Calculations on Mo$_{3}$Be$_{4}$B$_{4}$ (I4/mmm) with a learned potential, on a structure that the potential relaxed and DFT didn't yield a volume of the MLFF-optimized structure without DFT optimization of 8.79 Å³/atom, a MLIP formation energy (MLIP-relaxed structure, no DFT relaxation) of -0.286 eV atom⁻¹ and a ML-potential decomposition energy (negative if stable, structure relaxed by the potential and not by DFT) of 38 meV per atom.
With a learned potential, on a structure that the potential relaxed and DFT didn't, we obtain for LaAg$_{3}$Sb$_{2}$ (Cmcm) a volume of the MLFF-optimized structure without DFT optimization of 23.18 Å³/atom, a MLIP formation energy (MLIP-relaxed structure, no DFT relaxation) of -0.439 eV atom⁻¹ and a ML-potential decomposition energy (negative if stable, structure relaxed by the potential and not by DFT) of 130 meV per atom.